* Ru(0001), with a quarter layer of O in hcp hollows (2×2), N atom (bonded to 2 C and Hf; N-C 1.40 to 1.46 Å, N-Hf 2.11 Å; one of 3 alike) of intact adsorbed Hf(NEt2)4, coverage 0.57 per nm²: r2SCAN ΔSCF on r2SCAN+rVV10 geometries (remark: not checked against measurements) core-level N 1s binding-energy shift (relative to N bonded to 2 C and Hf in gaseous Hf(NEt2)4, after adding the adsorbate-free surface's work function) -0.11 eV, initial-state part of the N 1s shift (relative to N bonded to 2 C and Hf in gaseous Hf(NEt2)4, after adding the adsorbate-free surface's work function) 1.84 eV, final-state (screening) part of the N 1s shift (relative to N bonded to 2 C and Hf in gaseous Hf(NEt2)4, after adding the adsorbate-free surface's work function) -1.95 eV
* Mo3Si in #223, vacancy-assisted Ni migration, on Mo's site, paired with a vacancy of Mo, rich limits set by the pure elements or spontaneous vacancies, ignoring other compounds: optB86b-vdW on r2SCAN geometries (remark: the same calculation in r2SCAN missed its lab check; an upper bound; diffusion in real samples may be far faster) activation energy of diffusion with equilibrium vacancies (Mo-rich) 3.72 eV, activation energy of diffusion with equilibrium vacancies (Si-rich) 3.31 eV
* pristine (001) facet of m-HfO2, C atom (bonded to 3 H and In, and to Hf of the surface) of intact adsorbed InMe3, coverage 0.95 per nm²: PBEsol ΔSCF on r2SCAN+rVV10 geometries (remark: not checked against measurements; the surface is metastable, as it has a lower form) core-level C 1s binding-energy shift (relative to C bonded to 3 H and In in gaseous InMe3) -0.47 eV
* BAs (F-43m) with Zn on 3.12% of the B sites (1.1×10²¹ cm⁻³), periodic array of neutral dopants, at the undoped r2SCAN lattice, no spin-orbit coupling: TASK on r2SCAN geometries (remark: not checked against measurements) dopant scattering potential for holes (rms matrix element times cell volume, between states 0.66 Å⁻¹ apart and 0.48 eV from the band edge) 120 eV Å³
* ordered Hf0.5Zr0.5O2 in #7, Y–N complex (YHf–NO), polar orthorhombic phase, Hf and Zr in alternate (001) planes, charge +2, on the O site with 2 Zr at 2.04 to 2.16 Å and 1 Hf at 2.13 Å, atom: N with 2 O at 1.46 to 1.48 Å and 2 Zr at 2.12 to 2.28 Å, part of the defect: DFT (r2SCAN) Bader charge of N (ground state) -0.27 e
* amorphous In-Ga-Zn oxide (In:Ga:Zn = 1:3:2), Ga atom (bonded to 4 O at 1.83 to 1.86 Å), defect-free, quenched sample 6: HSE06 on r2SCAN geometries (remark: such values missed their lab check; a learned potential made the glass) quadrupole coupling C_Q of ⁷¹Ga 7.1 MHz
* bare molybdenum (110) substrate, band of the antisymmetric deformation of CH3 bonded to three Mo (mixed with the umbrella of CH3 bonded to three Mo; the lower in wavenumber of 2 such; one mode per cell) at the reacting site after the step NMe2* → NMe* + CH3* (earlier: NMe2 is adsorbed alone), 1.1 nm² cell: DFT-PBEsol (remark: such values missed their lab check in r2SCAN+rVV10; the product may have lower forms) harmonic wavenumber 1227 cm-1
* In-Zn-O in the amorphous phase (In:Zn at. ratio 1:3), O atom (bonded to 1 In and 3 Zn; 3.44 Å from the defect) at an O vacancy (charge 0; the missing O was bonded to 4 Zn; nearest metals Zn at 1.6 Å, Zn at 1.8 Å, Zn at 1.9 Å, Zn at 2.1 Å and Zn at 3.5 Å): HSE06 on r2SCAN geometries (remark: such values missed their lab check; a learned potential made the glass) quadrupole coupling C_Q of ¹⁷O -2.38 MHz
* Zr_Al point defect close to the interface of amorphous ZrO2 on amorphous Al2O3, 0.8 Å into the amorphous Al2O3 from interface 1, at a site bonded to 5 O, Fermi level at the VBM of amorphous ZrO2, against hcp Zr and fcc Al: DFT (r2SCAN) (remark: one site in one model; includes a wider rearrangement of the stack; not converged with the cell's size; not checked against measurements) formation energy (charge +1) -2.90 eV, formation energy (charge 0) 0.62 eV, formation energy (charge -1) 4.20 eV
* clean (110) surface of Nb, reaction W(CO)6 → W(CO)5* + CO* (dissociative adsorption), 1.23 nm² cell: rev-vdW-DF2//r2SCAN+rVV10 (remark: not checked against measurements) adsorption energy before reaction (negative if bound) -6.68 eV
* reaction Al(CH3CH(CH2)CH3)2(dmap)* → Al(CH3CH(CH2)CH3)(dmap)* + CH3CH(CH2)CH3* on Al-terminated NiAl(100), dmap: 1-dimethylamino-2-propoxide: harmonic transition-state theory on RPBE//rev-vdW-DF2 log10 of the forward rate constant in s⁻¹ (200 °C) 8.4, log10 of the forward rate constant in s⁻¹ (300 °C) 9.1, log10 of the forward rate constant in s⁻¹ (400 °C) 9.6, log10 of the backward rate constant in s⁻¹ (300 °C, per site at unit coverages) -0.6, log10 of the reaction probability per collision from the gas (300 °C) -7.9
* bare GaN(10-10), reacted hexafluoroacetylacetone (enol) (split into C5HF6O2 (on Ga and N) and H (on N)), coverage 1.01 per nm²: r2SCAN on r2SCAN+rVV10 geometries (remark: other products may be lower) shift of the vacuum level by the adsorbate (relative to the adsorbate-free surface) 0.34 eV
* sphalerite-type CdTe, vacancy–vacancy complex (VCd–VCd), in its lowest form at each charge: DFT (r2SCAN) (remark: not checked against measurements) relaxation volume (charge -2, Fermi level at the valence band top) -39.6 Å³, relaxation volume (charge -2, Fermi level at the conduction band bottom) -65.1 Å³, slope of the formation energy with tensile biaxial strain in the (001) plane (charge -2, Fermi level at the valence band top, minimum over orientations) 40 meV/%, slope of the formation energy with tensile biaxial strain in the (001) plane (charge -2, Fermi level at the valence band top, maximum over orientations) 115 meV/%, slope of the formation energy with tensile strain under uniaxial stress along [110] (charge -2, Fermi level at the valence band top, minimum over orientations) 18 meV/%, slope of the formation energy with tensile strain under uniaxial stress along [110] (charge -2, Fermi level at the valence band top, maximum over orientations) 80 meV/%
* amorphous phase of In-Ga-Zn-O with 1:3:6 cation stoichiometry, O atom (neighbours Ga at 1.92 Å (which has 4 O), Ga at 2.00 Å (4 O), Zn at 2.06 Å (4 O), Zn at 2.26 Å (4 O); 2.39 Å from the defect) at an O vacancy (charge +2; the missing O was bonded to 1 Ga and 3 Zn; nearest metals Ga at 2.0 Å, Zn at 2.1 Å, Zn at 2.7 Å, Zn at 2.8 Å and Ga at 3.4 Å): HSE06 on r2SCAN geometries (remark: such values missed their lab check; a learned potential made the glass; the sign means little, as η is near 1) quadrupole coupling C_Q of ¹⁷O 2.51 MHz, field-gradient asymmetry η 0.94
* Sn_1 on Rh(111): RPBE (remark: the same calculation in r2SCAN+rVV10 missed its lab check on metal adatoms) adsorption energy from the free atom (negative if bound) -4.069 eV
* chlorine transfer to the surface (SiHCl3* → SiHCl2* + Cl*) on Si-terminated NiSi2(111) with an initial Si adatom density of 15.6 nm⁻², 1.15 nm² cell: harmonic transition-state theory on RPBE//rev-vdW-DF2 (remark: the saddle is mainly another motion than the bond's breaking) log10 of the reaction probability per collision from the gas (300 °C) -13.5
* bare monoclinic ZrO2(-111), ordered monolayer of the sulfonic acid C6H6O3S (R-SO3H → RSO3* + H*, R = phenyl, H* on a surface anion): BEEF-vdW on rev-vdW-DF2 geometries (remark: this kind of calculation missed its lab check) packing density with the lowest energy per molecule (out of 2.25 and 4.51) 2.25 molecules/nm²
* β-Ga2O3 in #12, vacancy–C complex (VO–CO), on the O site with 3 Ga neighbours at a mean 1.91 Å and the O site with 4 Ga neighbours at a mean 2.01 Å, net spin 0 μB at charge 0 and 1 μB at charge -1: DFT (r2SCAN) (remark: one charge is never the lowest (negative U); one vibration describes it poorly; from an extrapolated curve; such barriers missed their lab check, and real ones can be far lower) classical capture barrier from the configuration-coordinate curves (electron capture at charge 0) 0.58 eV, Marcus capture barrier (electron capture at charge 0) 0.49 eV
* an O vacancy with 2 N in place of 2 O beside it near the interface of amorphous SiO2 on amorphous InGaZnO4 (model 2), 0.5 Å into the amorphous InGaZnO4 from interface 2: DFT (r2SCAN) (remark: one site in one model; the glass itself may hold the carrier; involves a charge at which two N have bonded as N2 or its anion; the defect moves or rebonds away from this site; includes a wider rearrangement of the stack; an unsure charge correction; the same calculation in HSE06 missed its lab check) transition level above valence band of amorphous InGaZnO4 (+5/0) 0.88 eV
* Co in #225, freestanding (100) thin film (t = 2.94 nm), 17 atomic layers: DFT-PBEsol (remark: a lower magnetic state may have been missed) largest atomic magnetic moment 1.81 μB, lowest atomic magnetic moment (negative if opposed to the largest) 1.59 μB, net sum of the atomic magnetic moments (per 17-atom cell) 27.75 μB
* TiSi2 in #63, vacancy-assisted Pt migration, on Ti's site, paired with a vacancy of Ti, axes a < c < b: optB86b-vdW on r2SCAN geometries (remark: not checked against measurements) solute-vacancy binding energy (positive if they attract) 0.30 eV
* low-cristobalite SiO2(101) surface with 4.9 Cl per 100 Å², etch step (*O)3SiCl + H2O(g) → (*O)2SiCl(OH) + *OH (H2O breaking the Si-O back bond), 1.63 nm² cell: HSE06-D3(BJ)//r2SCAN+rVV10 with a ωB97M-V cluster correction (remark: not checked against measurements) adsorption energy before reaction (negative if bound) -0.19 eV, reaction energy (from the separated reactants to the product) -0.02 eV
* O_i point defect near the interface of a-HfO2 on a-Al2O3, 5.8 Å into the amorphous HfO2 from interface 1, bonded to 3 Hf + 1 O at charge +2, bonded to 4 Hf at charge -2: DFT (r2SCAN) (remark: one site in one model; the same calculation in HSE06 missed its lab check) effective correlation energy U (charge +1) -0.13 eV
* parallel bilayer MoSi2N4 sliding AbBcBbA BcCaCcB → AbBcBbA CaAbAaC (sites lettered from the bottom, anions in capitals), at +4% biaxial strain, sites lettered from the bottom, anions in capitals: r2SCAN+rVV10 (remark: this method missed its lab check) width of a shear domain wall (Frenkel-Kontorova model) 6.13 nm